{"compound": "β-Si3N4(0001) with mixed OH (6.0 per nm²) and NH (6.0 per nm²) termination", "system": "reaction O-H* + HfCl4 → O-HfCl3* + HCl (first ligand exchange), cell cross-section 1.50 nm² parallel to the surface", "method": "r2SCAN+rVV10", "remark": "not checked against measurements", "E_ads of the unreacted molecule (negative = bound) [eV]": -1.03, "reaction energy from separated reactants to separated products [eV]": 0.27, "E_rxn at the most stable site found (separated products vs. separated reactants) [eV]": -0.07, "energy change from separated reactants to products still adsorbed on the surface [eV]": -0.14, "desorption energy of the gaseous product [eV]": 0.41}
{"compound": "unmodified (001) face of monoclinic-phase WO3", "system": "etch step NF3(g) → 2 F (each on 1 W) + NF (on 1 O) (NF3 breaking its N-F bond), simulation cell with a 1.08 nm² cross-section parallel to the surface", "method": "rev-vdW-DF2//r2SCAN+rVV10", "remark": "not checked against measurements", "adsorption energy E_ads prior to reaction, with negative values for exothermic adsorption [eV]": -0.31, "reaction energy referenced to the separated reactants [eV]": -1.93}